DFT results

| formula | space group | system | functional | result |
|---|---|---|---|---|
| monoclinic Cu₂CdGeSe₂Te₂ | #5 | -2.4% biaxial strain parallel to (010), zero out-of-plane strain | DFT-HSE06 | average nearest-neighbour interatomic distance 2.457 Å; shortest Se–neighbor distance in the first coordination shell 2.377 Å; distance from Se to its farthest first-shell neighbor 2.644 Å |
| NaAg2AlF6 | Fm-3m | - | DFT-HSE06 | theoretical direct gap Eg,dir 4.790 eV |
| AgNaZn3O4 | Cm | - | MACE-MPA-0 (machine-learned potential) | lowest zone-center optical phonon frequency (negative if imaginary) 46.13 cm^-1 |
| orthorhombic MnO₂ (manganese dioxide) | #58 | +1.5% biaxial strain parallel to (001), zero out-of-plane strain | DFT-PBEsol | net magnetic moment μ 0.0 Bohr magnetons per atom |